Simulation summary

formula; space group; case; method; remark; result; experiment
(0001) Te-I surface; -; film thickness 6.0 Å; PBE+SOC; doubtful: it includes the strain energy of another functional's geometry; E_surf 0.23 J/m²; -
Mg3P2; P-3m1; (11-20) surface, 12.4 Å film; DFT (PBE); -; conduction band minimum below the vacuum level 3.33 eV; -
La₂Pt₃AuSn₂Si₂; C2; -; DFT (PBEsol); -; volume per atom 20.9 A^3/atom; -
PbCaTi2O6; Pmm2; neutral O vacancy (site 4 of 4), 30-atom cell; DFT (PBEsol); -; largest atomic shift in the host crystal 0.172 Å; -
CoCu3; Pm-3m; (111) surface, 4.1 Å film; PW91; -; "DOS near E_F (about ±0.2 eV) 1.113 states/eV per atom; electron spin polarization in an energy window around E_F -70.38 %; largest atomic spin magnetic moment 1.583 μ_B"; -
(112̄0) hexagonal ZnTe surface; P6₃mc; film thickness 12.8 Å; HSE06@PBE; -; conduction band minimum below the vacuum level 2.98 eV; ZnTe (cubic, F-43m): electron affinity = 3.5 eV
cadmium zinc oxide (CdZn₂O₃); Imm2; -; DFT (PBEsol); -; E_f -1.32 eV per atom; -
1T-PtSe2; P-3m1; neutral Pt-on-Se antisite, under +2.4% of biaxial strain in the (0001) plane, 27-atom cell, Se-rich; rev-vdW-DF2; -; E_f 2.19 eV; -
In2SeS; Pm; sheet, 2 layers; r²SCAN+D3(BJ); -; ionisation energy 6.11 eV; -
Bi₄Sb₂Te₅Se; P3m1; neutral antimony-on-bismuth antisite (SbBi) (site 3 of 4), 36 atoms per supercell, pure elements as reference; PBE+D3(BJ); -; E_f 0.29 eV; -
scacchite (MnCl₂); -; atomically thin sheet, 3L; HSEsol; not the ground state; net magnetization 1.67 Bohr magnetons per atom; -
Ga₄Sb₃As; P4̄3m; -; SevenNet-0 (machine-learned potential); -; "highest Γ-point phonon frequency of the simulation cell 186.5 cm^-1; mixing energy relative to GaSb and GaAs in the F4̄3m structure 12.66 meV atom⁻¹"; -